First-principles data

With PBEsol, we obtain for the band of the Si-O stretch of OH bonded to Hf and Si (one mode per cell) at the reacting site before the step O-Hf(OMe)3* → O-HfH(OMe)2* + H2C=O (earlier: Hf(OMe)4 monomer binds at O-H and loses OMe as MeOH) on Q³ α-cristobalite SiO$_2$(101) surface (4.9 SiOH nm⁻²) (simulation cell of 1.6 nm²) (remark: not checked against measurements; rough, from few k-points) an IR band intensity per simulation cell (sum over both field directions parallel to the surface) of 170 km/mol.